{"formula": "BaPdCl5", "sg": "Immm", "xc": "r2SCAN+rVV10", "effective hole mass parallel to a [m₀]": 0.040, "b-axis hole effective mass [m₀]": 7.1, "hole eff. mass (c direction) [m₀]": 31}
{"formula": "Y6CdSi2S14", "sg": "P3", "xc": "r2SCAN", "formation energy [eV per atom]": -1.8}
{"formula": "TlScS2", "sg": "P63/mmc", "xc": "r2SCAN", "G-modulus [GPa]": 31.2, "elastic modulus (E) [GPa]": 78.9, "Poisson's ratio (μ)": 0.26, "mass density [g/cc]": 5.61, "K [GPa]": 55.7, "universal anisotropy index (5G_V/GR + KV/KR − 6)": 0.09}
{"formula": "LaAu2Al4Si", "sg": "P4/nmm", "xc": "r2SCAN", "Al 3p PDOS per atom integrated over occupied states": 2.2, "centre of gravity of the occupied Al 3p states with respect to the Fermi energy [eV]": -4.05, "Si 3p PDOS per atom integrated over occupied states": 3.0, "centre of gravity of the occupied Si 3p states with respect to the Fermi energy [eV]": -3.50}
{"formula": "PdAuZnIn", "sg": "F-43m", "xc": "r2SCAN", "DOS at the Fermi level (SOC included) [per eV per atom]": 0.28}
{"formula": "Ba6IrP2Br3", "sg": "C2/m", "xc": "r2SCAN+rVV10", "Ba 5p PDOS per atom integrated over occupied states": 6.0, "occupied Ba 5p band center relative to the valence band maximum [eV]": -12.67, "Ir 5d PDOS per atom integrated over occupied states": 9.0, "occupied Ir 5d band center relative to the valence band maximum [eV]": -0.65, "P 3p PDOS per atom integrated over occupied states": 5.0, "occupied P 3p band center relative to the valence band maximum [eV]": -0.32}
{"formula": "Fr2CoCrS4", "sg": "Fddd", "xc": "r2SCAN+rVV10", "formation energy [eV per atom]": -1.0}
{"formula": "Chevrel-phase BiMo6Se8", "xc": "r2SCAN", "CIE 1976 lightness": 72, "CIELAB a*": -3, "CIELAB b*": -2, "C* value in CIELAB color space": 4}
{"formula": "K3Tl2AgCl6", "sg": "C2/m", "xc": "r2SCAN+rVV10", "occupied Ag 4d band center relative to the valence band maximum [eV]": -1.23, "Cl 3p PDOS per atom integrated over occupied states": 5.6, "occupied Cl 3p band center relative to the valence band maximum [eV]": -1.85}
{"formula": "Ca2CuAg", "sg": "P4/mmm", "xc": "r2SCAN", "electric field gradient Vzz at Ca [×10²¹ V/m²]": 0.01, "electric field gradient Vzz at Cu [×10²¹ V/m²]": 0.37, "electric field gradient asymmetry η at the copper nucleus": 0.00, "magnitude of e²qQ/h at the Cu site [MHz]": 1.95, "highest ν_NQR(Cu) [MHz]": 0.974, "electric field gradient Vzz at Ag [×10²¹ V/m²]": -1.09}
{"formula": "NbSBr", "sg": "F-43m", "xc": "r2SCAN", "mean Bader atomic volume of niobium [Å^3]": 13.8, "mean Bader atomic volume of sulfur [Å^3]": 25.4, "mean Bader atomic volume of bromine [Å^3]": 29.7}
{"formula": "La3Rh2Si3", "sg": "Cmcm", "xc": "r2SCAN", "imaginary dielectric function ε2 (interband only) at 0.5 eV": 37, "imaginary dielectric function ε2 (interband only) at 0.75 eV": 32, "imaginary dielectric function ε2 (interband only) at 1 eV": 26, "imaginary dielectric function ε2 (interband only) at 1.25 eV": 21, "imaginary dielectric function ε2 (interband only) at 1.5 eV": 20, "imaginary dielectric function ε2 (interband only) at 2 eV": 18}
{"formula": "Hf2ZrCu4Si4", "sg": "Immm", "xc": "r2SCAN", "imaginary dielectric function ε2 (interband only) at 3 eV": 18, "imaginary dielectric function ε2 (interband only) at 5 eV": 12}
{"formula": "BaAuZn3", "sg": "I4mm", "xc": "r2SCAN", "volume per atom [Å^3/atom]": 22}
{"formula": "FeGeF4", "sg": "C2/c", "xc": "r2SCAN+U+rVV10", "elastic constant C44 [GPa]": 5.3, "elastic constant C55 [GPa]": 17.7, "elastic constant C66 [GPa]": 15.1, "elastic constant C15 [GPa]": 5.1, "elastic constant C25 [GPa]": -0.4, "elastic constant C35 [GPa]": 5.9}
{"formula": "Zr4GaSb", "sg": "P4/mcc", "xc": "r2SCAN", "Ga–Ga nearest-neighbor distance [Å]": 2.82, "Sb–Sb nearest-neighbor distance [Å]": 2.82, "first-neighbor distance r(Zr–Ga) [Å]": 2.87}